Simulation summary

Task: estimate the PET-OMAD-S (machine-learned potential) result for orthorhombic YSc6InN8 in Cmmm, No. 65 (+1.5% biaxial strain in the (001) plane).
Answer: E_strain 6.866 meV atom⁻¹ and average in-plane stress (tensile positive) 6.155 GPa

Task: estimate the EAM (force field) result for orthorhombic CoCuAl2 in Cmme, No. 67 (+3% biaxial strain in the (001) plane, other dimensions held) (remark: doubtful: it relaxed to a cell whose proportions differ from the given one's by over 8%).
Answer: E_strain 18.13 meV atom⁻¹ and average in-plane stress (tensile positive) 6.784 GPa

Task: estimate the PET-OMAD-S (machine-learned potential) result for cubic Rb3Bi in Fm-3m, No. 225 (+1.6% uniaxial strain along [110]).
Answer: E_strain -0.228 meV atom⁻¹ and axial stress under uniaxial loading (tensile positive) 0.052 GPa

Task: estimate the PBEsol result for inverse spinel magnesium gallate in Imma, No. 74 (+2.25% uniaxial strain along [001]).
Answer: E_strain 2.721 meV atom⁻¹ and axial stress under uniaxial loading (tensile positive) 4.023 GPa

Q: What does PET-OMat-S (machine-learned potential) give for tetragonal TaRhCo2 in P4/mmm, No. 123 (+1.5% biaxial strain in the (100) plane, other dimensions held)?
A: The E_strain is 8.970 meV atom⁻¹ and the average in-plane stress (tensile positive) is 6.909 GPa.

Q: What does rigid-ion Morse (force field) give for orthorhombic zinc metatitanate in Pna21, No. 33 (+3% biaxial strain in the (001) plane) (remark: doubtful)?
A: The E_strain is 14.04 meV atom⁻¹ and the average in-plane stress (tensile positive) is 6.782 GPa.

Task: estimate the PET-MAD-S 1.6 (machine-learned potential) result for cubic ordered Ba0.5Sr0.5ZrO3 in Fm-3m, No. 225 (-0.8% biaxial strain in the (111) plane).
Answer: E_strain 1.682 meV atom⁻¹ and average in-plane stress (tensile positive) -2.339 GPa

Q: What does rigid-ion Morse (force field) give for sillimanite (Al2SiO5) in Pnma, No. 62 (+1.6% biaxial strain in the (100) plane, other dimensions held)?
A: The E_strain is 7.166 meV atom⁻¹ and the average in-plane stress (tensile positive) is 6.918 GPa.

Task: estimate the GFN1-xTB (tight binding) result for WMoS4 in P-6m2 (-2% biaxial strain in the (0001) plane) (remark: doubtful: it relaxed to a cell whose proportions differ from the given one's by over 8%).
Answer: E_strain 9.621 meV atom⁻¹ and average in-plane stress (tensile positive) -4.604 GPa

Task: estimate the LAK result for gallium nitride (+3% biaxial strain in the (11-20) plane).
Answer: E_strain 22.91 meV atom⁻¹ and average in-plane stress (tensile positive) 11.11 GPa

Task: estimate the PBE result for orthorhombic W2MoO9 in Cmmm, No. 65 (+1.2% biaxial strain in the (001) plane).
Answer: E_strain 5.878 meV atom⁻¹ and average in-plane stress (tensile positive) 5.044 GPa

Q: What does PET-OMAD-S (machine-learned potential) give for tetragonal BaHg2As2 in I4/mmm, No. 139 (-1.2% uniaxial strain along [110])?
A: The E_strain is 0.454 meV atom⁻¹ and the axial stress under uniaxial loading (tensile positive) is -0.496 GPa.